1. clean (111) surface of rhodium, surface Rh atom (bonded to 9 Rh, and to I of the adsorbate; level with the adsorbate-free surface's top heavy atom; one of 9 alike) beside reacted SiI4 (split into ISi (on Rh) and 3 × I (on Rh)), surface concentration Γ = 1.01 nm⁻²: r2SCAN ΔSCF on r2SCAN+rVV10 geometries (remark: its lab check passed, but had no case like this; other products may be lower) BE(Rh 3d5/2) relative to the Fermi edge with single-line experimental calibration 306.89 eV, EB(Rh 3d5/2) − EB(substrate Rh 3d5/2) -0.33 eV, ΔBE_initial(Rh 3d5/2) vs. substrate peak -0.40 eV, core-hole screening contribution to the Rh 3d5/2 BE shift relative to the substrate signal 0.07 eV